DFT results

We ran r2SCAN on an O atom (bonded to 1 In, 1 Ga and 2 Zn; 3.67 Å from the defect) at interstitial H (charge -1; as a hydroxyl; nearest metals Zn at 2.3 Å, In at 2.5 Å, Zn at 2.6 Å, In at 2.8 Å and In at 2.8 Å) in In-Ga-Zn oxide (amorphous, 2:1:3 metal atomic ratio) (remark: such values missed their lab check; a learned potential made the glass; it may ionize in a larger cell; metals trap two of the electrons, and in HSE06 such forms are almost never as stable as charge +1; the sign means little, as η is near 1) and found that its C_Q(¹⁷O) is 3.09 MHz and its quadrupole asymmetry parameter η is 0.93.
We ran LAK on r2SCAN geometries on an O atom (bonded to 3 Ga; 3.12 Å from the defect) at an O vacancy with one H 3.4 Å away (charge +1; as H on metal; the missing O was bonded to 1 In and 3 Ga; the metals nearest to the vacant site are Ga at 1.8 Å, Ga at 2.0 Å, Ga at 2.2 Å, In at 2.7 Å and Ga at 3.3 Å) in amorphous In-Ga oxide (In:Ga = 1:2) (remark: such values missed their lab check; a learned potential made the glass) and found that its C_Q(¹⁷O) is 5.05 MHz.